Crystal; Space group; System; Functional; Remark; Result; expt.
Ga4Al4NAs7; R3m; -; GGA-PBEsol; -; cell volume per atom 21.3 Å³ per atom; -
MgCd2Be2Te5; I-4m2; -; GGA-PBEsol; without LO-TO splitting; highest optical phonon frequency at Γ 460 1/cm; -
TiVMo2O6; R3; (0001) biaxial strain, ε∥ = +3.6%, ε⊥ = 0; PET-OMat-S (machine-learned potential); without LO-TO splitting; highest optical phonon frequency at Γ 558 1/cm; -
Al4TeSeS2; R3m; -; HSE06+D3(BJ); -; ΔEf -0.76 eV atom⁻¹; -
SnGeTe4; P-42c; -; GGA-PBEsol; -; cell volume per atom 34.1 Å³ per atom; -
YTaN2; R-3m; -; GGA-PBEsol; -; "direction-averaged ρλ 9.983 10⁻¹⁶ Ω m²; product of resistivity and electron mean free path in the ab plane 8.814 10⁻¹⁶ Ω m²; ρλ along the c-axis 13.59 10⁻¹⁶ Ω m²; Poisson's ratio (Hill) 0.254; longitudinal wave speed cL in a polycrystal 6.647 km s⁻¹; transverse acoustic velocity vT in polycrystalline form 3.815 km s⁻¹"; -
Sr2Cu2ZnO2S2; I4/mmm; -; AM05; -; cell volume per atom 15.4 Å³ per atom; -
TiSn3S6Se2; R-3m; -; evGW0@r²SCAN; -; calculated Eg (direct) 1.400 eV; -
Ir3Si; I4/mcm; -; r2SCAN meta-GGA; -; ΔEf -0.39 eV atom⁻¹; formation enthalpy -36.7 kcal/mol (298 K)
ordered K1.5Rb0.5PdO2; Cm; -; GGA-PBEsol; -; "transverse acoustic velocity vT in polycrystalline form 2.086 km s⁻¹; Debye temperature derived from elastic moduli 275.1 K"; -
MgYAu2Zn2; P-3m1; -; HSE06 hybrid DFT; -; compression modulus 84 GPa; -
PdAgO2; Pmmm; under biaxial strain of -1% in the (001) plane; PBEsol+DMFT; -; "max. long-lived d moment (PM state) 0.029 Bohr magnetons; max. instantaneous d moment 0.869 Bohr magnetons; quasi-particle mass in units of the bare band mass 1.015"; -
Sn2GeSe3; P3m1; -0.8% biaxial strain in the (11-20) plane; MACE-MPA-0 (machine-learned potential); -; frequency of the lowest Γ-point optical mode (negative values denote imaginary frequencies) 14.46 1/cm; -
rock-salt strontium oxide; Fm-3m; +1.5% axial strain in the [001] direction; HSE06 hybrid DFT; -; calculated bandgap energy 4.72 eV; unstrained SrO (Fm-3m): band gap 6.0 eV
K2SnZn2Te4; C2/m; -; GGA-PBEsol; without LO-TO splitting; highest optical phonon frequency at Γ 194 1/cm; -
PdNi2Al; P4/mmm; -0.5% uniaxial strain along [001]; HSE06 hybrid DFT; -; frequency of the lowest Γ-point optical mode (negative values denote imaginary frequencies) 154.7 1/cm; -
Ta3As; Pm-3n; -; GGA-PBEsol; -; "D(E) averaged from about 0.2 eV below to about 0.2 eV above EF 0.435 states/eV per atom; G_Hill 94.57 GPa; Hill Young's modulus EH 246.1 GPa; elastic stiffness c11 368.4 GPa; elastic stiffness c12 125.3 GPa; elastic stiffness c44 79.89 GPa"; -
NaFeS3; R-3; -1% biaxial strain in the (0001) plane; r2SCAN meta-GGA; without LO-TO splitting; highest optical phonon frequency at Γ 434 1/cm; -
V2MoRu; Fm-3m; -; r2SCAN meta-GGA; -; ΔEf -0.31 eV atom⁻¹; -
Ca2ScAuO6; Fm-3m; -; r2SCAN meta-GGA; -; "crystal density 5.571 g/cm3; mean NN distance 2.125 Å; unit-cell edge length a 7.929 Å; average Ca-site bond length (12 nearest neighbors) 2.804 Å"; -
MgPb2SnTe2S2; P2/m; -; GGA-PBEsol; doubtful: the cell and its end members may not have kept one structure; ΔH_mix relative to MgPb2SnTe4 (P2/m) and MgPb2SnS4 (P2/m) 87.69 meV/atom; -
Hf4S3Se3Te2; P3m1; -; v2-sregTM; -; D(E) averaged from about 0.4 eV below to about 0.4 eV above EF 0.234 states/eV per atom; -
TiCoAl5; P4/mmm; -; SCAN; -; D(E) averaged from about 0.2 eV below to about 0.2 eV above EF 0.361 states/eV per atom; -
ordered LaSe0.75S0.25; Pm-3m; -; GGA-PBEsol; -; ΔEf -2.07 eV atom⁻¹; -
AlSnO3; P-31m; -; MACE-MPA-0 (machine-learned potential); -; "elastic stiffness c11 189.3 GPa; elastic stiffness c12 78.57 GPa; elastic stiffness c13 45.29 GPa; elastic stiffness c33 127.7 GPa; elastic stiffness c44 -10.36 GPa"; -
Na4BaP2; R-3m; on the lattice of Na4BaAs2; r2SCAN meta-GGA; -; "mean NN distance 3.011 Å; average P-site bond length (10 nearest neighbors) 3.215 Å"; -
L12 Ni3Sn; Pm-3m; -; PBEsol+SOC; -; D(E) averaged from about 0.2 eV below to about 0.2 eV above EF 0.699 states/eV per atom; -
MnCo2Ge; Fm-3m; at 10 GPa; GGA-PBEsol; -; net spin moment 1.25 μB/atom; MnCo2Ge (Heusler, Fm-3m) at ambient pressure: saturation moment per atom 1.23 μB
ordered Sr0.5Ca0.5S2; P2/c; -; HSE06 hybrid DFT; -; mean bond length at the Sr site for 8-fold coordination 3.040 Å; -
ordered NiGa0.5Al0.5; Fm-3m; -; WC; -; "D(E) averaged from about 0.2 eV below to about 0.2 eV above EF 0.426 states/eV per atom; average Fermi velocity 7.155 10⁵ m/s"; -
ordered WSi0.5Ge0.5; Cmmm; -; GGA-PBEsol; -; "D(E) averaged from about 0.2 eV below to about 0.2 eV above EF 0.671 states/eV per atom; average Fermi velocity 6.548 10⁵ m/s"; -
ordered In0.375Ga0.625Se0.625S0.375; P3m1; under biaxial strain of +1.5% in the (0001) plane; HSE06+D3(BJ); without LO-TO splitting; highest optical phonon frequency at Γ 322 1/cm; -